Computed values

Sr3GeO in Pnma, (001) surface, 7.1 Å film | PBEsol | ionization energy 2.0 eV
CaI2 (calcium iodide), freestanding sheet | r2SCAN+rVV10 | ionization energy 7.1 eV
(11-20) Cd4SeTe4Zn surface in R3m, No. 160, 4.5-Å-thick slab | PBEsol | ionization energy 5.5 eV
(11-20) GaSe2Y surface in R-3m, No. 166, 10.1-Å-thick slab | HSE06 | ionization energy 4.2 eV